Simulation summary

Calculations on the dissociation of adsorbed CH3CH2OH into adsorbed CH3CH2O and H on Cl-precovered Mo(110) (8.9 Cl atoms per nm²) (periodic surface cell of 1.12 square nanometres) with harmonic transition-state theory on RPBE//rev-vdW-DF2 yield a decadic logarithm of the reactive sticking coefficient at 300 °C in the absence of blocking by the layer of -20.5. With harmonic transition-state theory on RPBE//rev-vdW-DF2, we obtain for the reaction Ru(C6H6)(tmm)* → Ru(tmm)* + C6H6* on Ru(0001) precovered with 3.1 tmm per nm² (1.59 nm² cell, tmm: trimethylenemethane) (remark: no saddle, and the path may rise further; may be too fast, as any rise to the separated fragments isn't counted) a decadic logarithm of the reactive sticking coefficient at 300 °C in the absence of blocking by the layer of -62.2. With harmonic transition-state theory on r2SCAN+rVV10//rev-vdW-DF2, we obtain for the reaction Si2H6* → 2 SiH3* on Ir(111) precovered with 2.5 Me-amd per nm² (1.61 nm² cell, Me-amd: N,N'-dimethylacetamidinate) (remark: the same calculation in rev-vdW-DF2 missed its lab check on clean surfaces' barriers; the path may rise further; any barrier to entering the layer is left out; only an estimate, as no saddle converged) a decadic logarithm of the reactive sticking coefficient at 300 °C in the absence of blocking by the layer of -4.1. Calculations on TaCl5* ⟶ TaCl4* + Cl* on a 7.9 nm⁻² Cl-precovered, Si-terminated TaSi2(10-12) surface (periodic surface cell of 1.53 square nanometres) with harmonic transition-state theory on optB88-vdW//rev-vdW-DF2 (remark: the same calculation in rev-vdW-DF2 missed its lab check on clean surfaces' barriers; the layer has a lower arrangement that the search missed; the saddle has no imaginary mode on a rigid slab; the surface itself rearranges; counts from the reactant's rearranged layer; the top may be too high, as its layer is in a higher form than the reactant's; may include a further rebuilding of the surface; may be too fast, as any rise to the separated fragments isn't counted) yield a decadic logarithm of the reactive sticking coefficient at 300 °C in the absence of blocking by the layer of -16.3. With harmonic transition-state theory on optB88-vdW//rev-vdW-DF2, we obtain for the reaction CH3OH* → CH3* + OH* on Rh(211) precovered with 1.7 hfac per nm² (1.78 nm² cell, hfac: hexafluoroacetylacetonate) (remark: the same calculation in rev-vdW-DF2 missed its lab check on clean surfaces' barriers; the layer has a lower arrangement that the search missed; the search may have missed a lower arrangement of the layer; any barrier to entering the layer is left out) a decadic logarithm of the reactive sticking coefficient at 300 °C in the absence of blocking by the layer of -4.7. Calculations on the reaction Ni(Me-amd)2* → Ni(Me-amd)* + Me-amd* on Al/Ni-terminated NiAl(110) precovered with 5.5 C2H5 per nm² (1.64 nm² cell, Me-amd: N,N'-dimethylacetamidinate) with harmonic transition-state theory on rev-vdW-DF2 (remark: this method missed its lab check on clean surfaces' barriers; the barrier may be far too high, as the path may not begin at the reactant's lowest pose; counts from the reactant's rearranged layer; the top may be too high, as its layer is in a higher form than the reactant's; the search may have missed a lower arrangement of the layer; the barrier may be far too high, as the top wasn't joined to the reactant; getting through the layer probably has a higher barrier; no saddle, as the path falls straight to the products; may be too fast, as any rise to the separated fragments isn't counted) yield a decadic logarithm of the reactive sticking coefficient at 300 °C in the absence of blocking by the layer of -13.4. Calculations on the reaction Ru(CO)4* → Ru(CO)3* + CO* on Ru/Si-terminated CsCl-type RuSi(110) precovered with 16.5 Ru per nm² (periodic surface cell of 0.97 square nanometres) with harmonic transition-state theory on RPBE//rev-vdW-DF2 (remark: the program warned about an electronic state; may be too fast, as any rise to the separated fragments isn't counted) yield a log10 of the reactive uptake coefficient per gas-surface collision at T = 300 °C of 0.0. Calculations on the fragmentation of surface-bound Al(CH3)3 into Al(CH3)2 and CH3 adsorbates on Al-terminated RuAl(100) after preadsorption of 13.0 × 10¹⁴ F atoms/cm² (periodic surface cell of 1.07 square nanometres) with harmonic transition-state theory on r2SCAN+rVV10//rev-vdW-DF2 (remark: the same calculation in rev-vdW-DF2 missed its lab check on clean surfaces' barriers; the surface itself rearranges; the layer rearranges into a higher form than its reference, and a lower one may exist; any barrier to entering the layer is left out; an earlier saddle may be higher) yield a decadic logarithm of the reactive sticking coefficient at 300 °C in the absence of blocking by the layer of 0.0. With harmonic transition-state theory on rev-vdW-DF2, we obtain for the reaction AlH3(N(CH3)3)* → AlH2(N(CH3)3)* + H* on Al/Sc-terminated Al3Sc(111) precovered with 3.4 N(CH3)2 per nm² (1.16 nm² cell) (remark: this method missed its lab check on clean surfaces' barriers; the layer rearranges into a higher form than its reference, and a lower one may exist; may be too fast, as any rise to the separated fragments isn't counted) a decadic logarithm of the reactive sticking coefficient at 300 °C in the absence of blocking by the layer of -0.9. Calculations on the reaction Ti(N(CH3)2)2Cl2* → Ti(N(CH3)2)Cl2* + N(CH3)2* on Si-terminated C54-TiSi2(111) precovered with 17.6 Ti per nm² (periodic surface cell of 1.36 square nanometres) with harmonic transition-state theory on r2SCAN+rVV10//rev-vdW-DF2 (remark: the same calculation in rev-vdW-DF2 missed its lab check on clean surfaces' barriers; the program warned about an electronic state; may be too fast, as any rise to the separated fragments isn't counted) yield a log10 of the reactive uptake coefficient per gas-surface collision at T = 300 °C of 0.0.